Ba1 Si4 Sr1 in Pnma, #62 / r²SCAN / a-axis hole effective mass 0.56 m_e / hole eff. mass (b direction) 1.1 m_e / hole effective mass along c 1.1 m_e